Computed values

* P-62m TaN(10-10) on Pna21 ZnSiN2(120), fit 2: r2SCAN+rVV10 shortest nearest-neighbor distance across the interface 1.75 angstrom, interface dipole potential step ΔV -0.0647 eV
* Fm-3m Pt(100) on Fd-3m Ge(100): r2SCAN+rVV10 shortest nearest-neighbor distance across the interface 2.49 angstrom, interface dipole potential step ΔV 1.22 eV
* MgO(100)/BaS(100) interface, fit 2: r2SCAN+rVV10 with HSE06 band edges valence band lineup (film measured from the substrate) -1.11 eV, conduction band lineup (film measured from the substrate) 2.52 eV
* film of ZrC on BAs(001): r²SCAN interface energy per unit area 0.781 J/m²
* RuAl(111) on top of cubic ZnS(111)A, fit 3: r2SCAN+rVV10 shortest nearest-neighbor distance across the interface 2.35 angstrom, interface dipole potential step ΔV 0.906 eV
* ZnTe(110) on top of rhombohedral GeTe(11-20): r2SCAN+rVV10 W_sep 0.672 J/m², shortest nearest-neighbor distance across the interface 2.68 angstrom, interface dipole potential step ΔV -0.0118 eV
* Ti5Se4(110)/CaO2(001) stack: r2SCAN+rVV10 with HSE06 band edges (remark: this method failed a lab check: a barrier's change between two metals on one substrate) n-type Schottky barrier 2.85 eV, p-type Schottky barrier 2.26 eV
* Ir(110) on top of rhombohedral LaAlO3(10-14): r2SCAN+rVV10 (remark: this method failed a lab check: work of separation) W_sep 1.97 J/m²